adsorbate layer of CN on RuAl(100) with Al termination, 1.07 nm² of surface per periodic cell
functional: optB88-vdW//rev-vdW-DF2
remark: not checked against measurements
ΔEf per adsorbate at θ = 0.9 nm⁻² (ref. CH4(g), NH3(g), H2(g)): 1.85 eV
ΔEf per adsorbate at θ = 3.7 nm⁻² (ref. CH4(g), NH3(g), H2(g)): 1.90 eV
ΔEf per adsorbate at θ = 5.6 nm⁻² (ref. CH4(g), NH3(g), H2(g)): 1.98 eV
ΔEf per adsorbate at θ = 7.4 nm⁻² (ref. CH4(g), NH3(g), H2(g)): 2.17 eV

a shorted capacitor of wurtzite Al0.67Sc0.33N (0001) between Si-ended NiSi2(111) electrodes, 8 cation planes thick, ordered alloy with zigzag chains of the rarer cation, fluorite-type NiSi2 strained to fit the film, abrupt single-domain model, polarized from bottom to top, with one N moved from the film's outermost layer into the electrode at the bottom interface, one per 83 Å², neutral cell, planes counted from the interface that the polarization points away from
functional: r2SCAN+rVV10
remark: not checked against measurements; an electrode reconstructed; the defect is spread over several sites
LDOS at EF (cation plane 7): 0.0036 per eV per cation
LDOS at EF (cation plane 8): 0.020 per eV per cation

beta-silicon nitride, Ag_i diffusion, path: the lowest for long-range travel along one line, charge +1
functional: hybrid DFT (HSE06)
remark: not checked against measurements
lowest principal value of the elastic dipole difference, saddle point minus orientation-averaged ground state (positive = expansive): -0.3 eV
intermediate principal component of the activation elastic dipole, saddle point minus orientation-averaged ground state (positive if it expands the crystal): 0.3 eV
max. principal value of the migration dipole tensor, transition state minus orientational average of the ground state (> 0 for expansion): 0.3 eV

clean (110) facet of Mo, full inhibitor layer of trimethylamine (bound by NMe3 → C3H8N* + ½ H2), in-plane cell area 1.54 nm², areal density of 3.3 molecules/nm²
functional: r2SCAN+rVV10
remark: its electronic state is in doubt
maximum pinhole diameter after loss of the most weakly bound molecule: 3.2 Å
surface coverage θ from the molecules' van der Waals radii: 0.81
diameter of the largest opening between the molecules: 2.5 Å
mean vertical distance from the surface to the molecules' topmost atoms: 4.1 Å

MoH(CO)3⁻ + CO channel of dissociative attachment to MoH(CO)4 in the gas phase
functional: r2SCAN-D4//ωB97X-D3(BJ)
remark: not checked against measurements
thermochemical onset at 0 K: -1.33 eV

freestanding (11-20)-oriented film of wurtzite ZnO (P63mc, 6 cation layers thick), bare surfaces
functional: one-shot HSE06 on r2SCAN+rVV10 orbitals and geometries
remark: this method missed its lab check; the k-mesh can miss a band edge
IE from the bulk valence band edge (two-face mean): 7.37 eV

bare WC(0001), ending in W, reaction MoCl5 → MoCl4* + Cl* at a full inhibitor layer of aniline (bound by aniline → C6H6N* + ½ H2; 3.4 per nm²), less one molecule per cell,, 0.88 nm² cell
functional: rev-vdW-DF2//r2SCAN+rVV10
remark: not checked against measurements
energy of the adsorbed products relative to the separated reactants: -3.14 eV

cubic TiN (titanium mononitride) (Fm-3m, #225), interstitial Ru atom
functional: DFT (r2SCAN)
net Bader charge of ruthenium: 0.16 e
Ru site moment, m(Ru): 0.0 μB
defect relaxation volume: 23.9 Å3
nearest Ru–N separation: 1.96 Å
nearest Ru–Ti separation: 2.05 Å